Crystal & System & Method & Remark & Hf-177 isotropic HFCC [MHz] & Axial part (A∥ − A$_{iso}$)/2 of the ¹⁷⁷Hf hyperfine tensor [MHz] \\
\hline
monoclinic HfO$_{2}$ & $\mathrm{N_{i}}$-$\mathrm{Sn_{Hf}}$ complex, charge +2, spin 1/2, about C1 symmetry, nucleus: Hf with 7 O at 2.06 to 2.27 Å and 1 N at 2.38 Å, 2.38 Å from the atom with the most spin & r2SCAN on HSE06 geometries & the isotropic part lacks core polarization & -9.54 & -0.76 \\